Formula	Symmetry	Case	Functional	Remark	Substitution energy E_sub [eV]
HfGe₄SiN₈	R3m	point defect O(N) (next to 1 Si), 1 out of 32	HSE06 hybrid DFT	doubtful: it includes the strain energy of another functional's geometry	-1.73
Pd6SiSb2	P31m	Bi substituting for Sb, 1 in 12	rMS-RPBEl	doubtful: it includes the strain energy of another functional's geometry	0.68
Sr2Au3Ga	Pmm2	Si substituting for Ga, 1 in 4	PET-OMat-S (machine-learned potential)	-	0.28
Sc₂WRh₉	P4/mmm	point defect Nb(W), 1 out of 4	HSE06 hybrid DFT	-	-1.24
C15 ZrCr2	Fd-3m	Mo substituting for Zr, 1 in 8	PET-OMAD-S (machine-learned potential)	-	0.45
chalcopyrite copper gallium diselenide	-	point defect Cd(Cu), 1 out of 10	DFT (PBEsol)	-	0.65
Zn2SiO4	I-42d	Br substituting for O, 1 in 16	r2SCAN+D4	-	5.49
In₃Ga₃P₂As₄	P1	point defect S(As) (site 3 of 4), 1 out of 8	DFT-LDA	doubtful: it includes the strain energy of another functional's geometry	-0.37
LaYMn₄Si₄	P4/mmm	vanadium-for-Mn substitution, 1 out of 12	MACE-MPA-0 (machine-learned potential)	-	0.38
kesterite-type copper zinc germanium sulfide	-	point defect W(Zn), 1 out of 4	DFT (PBEsol)	-	3.01
Ga2Te5	I4/m	Hf substituting for Ga, 1 in 8	DFT (PBEsol)	-	0.18
Cd7HgSe7Te	P3m1	Au substituting for Cd (site 1 of 7), 1 in 21	HSE06 hybrid DFT	doubtful: it includes the strain energy of another functional's geometry	2.54
Ta2Zn3Al3	Pmmm	Ga substituting for Zn (next to 4 Al, 4 Ta and 4 Zn), 1 in 12	rev-vdW-DF2	doubtful: it includes the strain energy of another functional's geometry	0.21
Mn₃FeAl₄	P4/mmm	point defect Ga(Fe), 1 out of 4	r2SCAN meta-GGA	doubtful: it includes the strain energy of another functional's geometry	-0.38
ordered InAs₀.₅Sb₀.₅	I4̄2d	point defect P(As), 1 out of 8	DFT-LDA	doubtful: it includes the strain energy of another functional's geometry	0.02
ZrTiTa₂Si₈	C2	vanadium-for-Ta substitution, 1 out of 6	PET-OMat-S (machine-learned potential)	-	0.15
Zn₃In₂Se₆	R3	point defect Zr(In) (site 2 of 2), 1 out of 6	DFT (PBEsol)	doubtful	-0.51
MgHgS2	P1	Ag substituting for Mg (site 1 of 2), 1 in 8	PET-OMAD-S (machine-learned potential)	-	3.20
Ti4PdS8	C2/m	Br substituting for S (site 1 of 3), 1 in 16	TM	doubtful: it includes the strain energy of another functional's geometry	0.14
Pt₃Ag₄	R3	point defect Au(Ag) (site 1 of 2), 1 out of 16	HSE06 hybrid DFT	-	-0.05
CuHg₂BSe₄	I4̄	point defect Al(B), 1 out of 5	PET-MAD-S 1.6 (machine-learned potential)	-	-2.19
wurtzite-stannite Cu₂HgSiSe₄	-	point defect Mo(Cu), 1 out of 8	r2SCAN meta-GGA	-	3.20
SbSnPS₆	R3	point defect Pb(Sb), 1 out of 4	DFT-LDA	doubtful: it includes the strain energy of another functional's geometry	-0.11
BaH2Cu3V2O10	C2/m	P substituting for O (site 1 of 4), 1 in 20	r2SCAN+D3(BJ)	not the ground state	4.39
HfSn₂SiO₈	I4̄m2	point defect Ga(Si), 1 out of 4	HSE06 hybrid DFT	doubtful: it includes the strain energy of another functional's geometry	6.35
AlB2-type yttrium diboride	P6/mmm	vanadium-for-Y substitution, 1 out of 8	HSE06 hybrid DFT	-	0.51
Ba₃Ag₈Ga₃	P1̄	point defect Ca(Ba) (17-fold site), 1 out of 6	r2SCAN meta-GGA	-	-0.19
PZT 50/50	R3m	point defect Sb(Pb) (site 2 of 2), 1 out of 8	DFT (PBEsol)	doubtful	1.73
Hf₂TiTe₆	P3̄m1	point defect I(Te) (site 1 of 3), 1 out of 24	MACE-MPA-0 (machine-learned potential)	doubtful: it includes the strain energy of another functional's geometry	-0.25
Al2CS	P-4m2	Sn substituting for Al, 1 in 16	r2SCAN meta-GGA	doubtful	2.56
Ca₂Ag₃AlSn₄	C222	point defect Ge(Sn) (site 3 of 3), 1 out of 12	r2SCAN meta-GGA	-	-0.06
ordered GaAs₀.₅Sb₀.₅	Pmn2₁	point defect Zn(Ga) (site 3 of 4), 1 out of 16	r2SCAN+D3(BJ)-ATM	-	0.55